crystal; symmetry; functional; result
C13H17N3O4; P-1; r2SCAN+rVV10; "average QTAIM atomic volume of C 8.1 Å^3; average QTAIM atomic volume of H 5.6 Å^3; average QTAIM atomic volume of O 17.8 Å^3; average QTAIM atomic volume of N 10.3 Å^3"
C14 Laves phase Tc2Zr; -; r²SCAN; "distance between nearest technetium atoms 2.52 Å; minimum zirconium–technetium bond distance d_min 3.05 Å"
RhSr3N3; P6_3/m; r²SCAN; "ratio of bulk modulus to shear modulus 1.86; P-wave velocity VP 4.94 km s⁻¹; S-wave velocity VS 2.76 km s⁻¹; average sound velocity 3.08 km s⁻¹; Debye temperature θD 341 K; κ_min 0.81 W/m·K"
CrTlO4Br; C2/m; r²SCAN; "bromine electric field gradient (Vzz) -37.2 ×10²¹ V/m²; bromine electric field gradient (EFG) asymmetry parameter 0.45; magnitude of the Br quadrupole coupling constant 277 MHz; maximum bromine nuclear quadrupole resonance (NQR) frequency 143 MHz"